Computed values

Task: estimate the r2SCAN result for Zn3IrCa3 (space group #12).
Answer: iridium 5d occupation number per atom 8.8, mean energy of the filled iridium 5d states measured from the Fermi level -2.15 eV, zinc 3d occupation number per atom 10 and mean energy of the filled zinc 3d states measured from the Fermi level -7.29 eV

Task: estimate the r2SCAN+rVV10 result for AlIn3As4 (space group #215).
Answer: arsenic 4p occupation number per atom 3.8 and centre of gravity of the occupied As 4p states with respect to the top of the valence band -2.53 eV

Q: What does r2SCAN+rVV10 give for C9H9NO3 (space group #2)?
A: The carbon 2p occupation number per atom is 2.8, the centre of gravity of the occupied C 2p states with respect to the top of the valence band is -4.98 eV, the hydrogen 1s occupation number per atom is 0.7, the centre of gravity of the occupied H 1s states with respect to the top of the valence band is -5.81 eV, the oxygen 2p occupation number per atom is 4.3 and the centre of gravity of the occupied O 2p states with respect to the top of the valence band is -3.92 eV.

Task: estimate the r2SCAN+U result for VKRb2F6 (space group #12).
Answer: fluorine 2p occupation number per atom 5.7 and centre of gravity of the occupied F 2p states with respect to the top of the valence band -4.55 eV

Task: estimate the r2SCAN result for LaYRh2Ga2 (space group P-3m1).
Answer: rhodium 4d occupation number per atom 8.4, mean energy of the filled rhodium 4d states measured from the Fermi level -2.34 eV, gallium 4s occupation number per atom 1.2, mean energy of the filled gallium 4s states measured from the Fermi level -6.66 eV, gallium 4p occupation number per atom 2.1 and mean energy of the filled gallium 4p states measured from the Fermi level -2.45 eV

Q: What does r2SCAN give for TiZr4HfSc2 (space group #123)?
A: The scandium 3d occupation number per atom is 1.8, the mean energy of the filled scandium 3d states measured from the Fermi level is -1.23 eV, the hafnium 5d occupation number per atom is 3.0, the mean energy of the filled hafnium 5d states measured from the Fermi level is -1.33 eV, the zirconium 4d occupation number per atom is 3.2 and the mean energy of the filled zirconium 4d states measured from the Fermi level is -1.28 eV.

Task: estimate the r2SCAN result for GaMgSm (space group #189).
Answer: samarium 5d occupation number per atom 2.2, mean energy of the filled samarium 5d states measured from the Fermi level -1.83 eV, gallium 4s occupation number per atom 1.3, mean energy of the filled gallium 4s states measured from the Fermi level -6.37 eV, gallium 4p occupation number per atom 3.0 and mean energy of the filled gallium 4p states measured from the Fermi level -1.80 eV

Q: What does r2SCAN give for Sn7Nb10 (space group #162)?
A: The niobium 4d occupation number per atom is 4.4, the mean energy of the filled niobium 4d states measured from the Fermi level is -2.30 eV, the tin 5s occupation number per atom is 1.2, the mean energy of the filled tin 5s states measured from the Fermi level is -8.53 eV, the tin 5p occupation number per atom is 2.7 and the mean energy of the filled tin 5p states measured from the Fermi level is -3.52 eV.

Task: estimate the r2SCAN result for NbCu3 (space group Pmmn).
Answer: niobium 4d occupation number per atom 4.7, mean energy of the filled niobium 4d states measured from the Fermi level -2.68 eV, copper 3d occupation number per atom 9.6 and mean energy of the filled copper 3d states measured from the Fermi level -3.51 eV

Task: estimate the r2SCAN result for CoLu3 (space group #62).
Answer: lutetium 5d occupation number per atom 2.1, mean energy of the filled lutetium 5d states measured from the Fermi level -1.65 eV, lutetium 4f occupation number per atom 14, mean energy of the filled lutetium 4f states measured from the Fermi level -4.80 eV, cobalt 3d occupation number per atom 8.0 and mean energy of the filled cobalt 3d states measured from the Fermi level -1.63 eV

Q: What does r2SCAN give for Al3Ni12As (space group #123)?
A: The nickel 3d occupation number per atom is 8.9, the mean energy of the filled nickel 3d states measured from the Fermi level is -2.10 eV, the aluminum 3p occupation number per atom is 2.4, the mean energy of the filled aluminum 3p states measured from the Fermi level is -4.39 eV, the arsenic 4s occupation number per atom is 1.7 and the mean energy of the filled arsenic 4s states measured from the Fermi level is -12.58 eV.

Q: What does r2SCAN+rVV10 give for TbPmK2Se4 (space group #10)?
A: The potassium 3p occupation number per atom is 6.0, the centre of gravity of the occupied K 3p states with respect to the top of the valence band is -13.08 eV, the promethium 5d occupation number per atom is 1.8, the terbium 5d occupation number per atom is 1.8, the selenium 4p occupation number per atom is 4.9 and the centre of gravity of the occupied Se 4p states with respect to the top of the valence band is -1.49 eV.